Computed values

Pm-3m HoTl(100) on Pm-3m FeCo(110) / r2SCAN+rVV10 / separation work 3.50 J m⁻² / minimum distance across the interface d_min 2.56 Å / contact potential difference (CPD) -1.52 eV
Gd3NbO7(010) contacted by HoS(100) / r2SCAN+rVV10 with HSE06 band edges (remark: this method failed a lab check: a barrier's change between two metals on one substrate; 4f levels left out) / barrier height Φ_Bn 0.728 eV / barrier height Φ_Bp 3.53 eV
ZrSi2 on Si(110) / DFT (r2SCAN) / interfacial energy 1.32 J m⁻²
WSe2 on SnS2 / r2SCAN+rVV10 with HSE06 band edges / CBO (WSe2 − SnS2) 1.35 eV
Fm-3m Pt(110) on Fm-3m PtIn2(111) / r2SCAN+rVV10 / separation work 3.48 J m⁻² / minimum distance across the interface d_min 2.60 Å / contact potential difference (CPD) 1.16 eV
CdBr2 on PbBi2Te4 / HSE06 with r2SCAN's spin-orbit shift / computed band gap of CdBr2 4.38 eV
β-Ga2O3/β-AlGaO3 on β-AlIn0.25Ga0.75O3(001) / a dielectric-dependent hybrid+SOC / CBO (β-AlGaO3 − β-Ga2O3) 0.875 eV / computed band gap of β-Ga2O3 5.10 eV / computed band gap of β-AlGaO3 6.11 eV
Si/Si1−xGex (x = 0.96875) interface, strained to Si0.375Ge0.625 (001) / HSE06+SOC / CBO (Si0.03125Ge0.96875 − Si) 0.705 eV / VBO (Si − Si0.03125Ge0.96875) -0.688 eV / computed band gap of Si 0.711 eV / computed band gap of Si0.03125Ge0.96875 0.729 eV
film of Pd(001) on PbWO4(101) (scheelite structure) / r2SCAN+rVV10 / vertical distance across the interface 2.07 Å
FeAl6(001)/Y3TaO7(110) stack / r2SCAN+rVV10 (remark: this method failed a lab check: work of separation) / separation work 1.73 J m⁻²
Na(110) on SrHfO3(001) (orthorhombic perovskite structure) / r2SCAN+rVV10 with HSE06 band edges / barrier height Φ_Bn 1.13 eV
ZrN(100)/IrF3(01-12) stack / r2SCAN+rVV10 (remark: this method failed a lab check: work of separation) / separation work 2.65 J m⁻²
Sr3V2O8(0001)/KZnF3(100) stack / r2SCAN+rVV10 / separation work 1.02 J m⁻² / minimum distance across the interface d_min 1.99 Å / dipole-induced potential shift at the interface -1.81 eV
PdBi2/GaS monolayer / r2SCAN+rVV10 / W_ad (unrelaxed) 0.263 J m⁻² / out-of-plane spacing between the 2D layer and the electrode 3.60 Å / contact work function 3.84 eV / vacuum level shift on adding the 2D layer 0.0701 eV
R-3m TlErS2(0001) on Pm-3m SrTiO3(100) / r2SCAN+rVV10 / separation work 0.232 J m⁻² / minimum distance across the interface d_min 3.12 Å / dipole-induced potential shift at the interface 0.290 eV
HgCdO2(010) contacted by Au(110), lattice match 3 / r2SCAN+rVV10 with HSE06 band edges (remark: this method failed a lab check: a barrier's change between two metals on one substrate) / barrier height Φ_Bn 0.258 eV / barrier height Φ_Bp 1.59 eV